{"compound": "monoclinic La2Al2S", "space_group": "C2/m, No. 12", "method": "PBEsol+D3(BJ)", "density of electronic states g(E) within roughly 0.4 eV on either side of the Fermi level [states/eV per atom]": 0.420}
{"compound": "CaMgSbCl", "space_group": "R-3m", "method": "r²SCAN+D3(BJ)", "calculated E_gap [eV]": 1.88}
{"compound": "monoclinic CuCdAlS3", "space_group": "Cm, No. 8", "method": "r2SCAN", "formation energy from the elements [eV per atom]": -0.91}
{"compound": "RbCsAg3AuP2", "space_group": "Cm", "method": "PBEsol", "remark": "doubtful", "mean electronic dielectric constant ε∞": 9.208, "static refractive index n(0) averaged over directions": 3.034}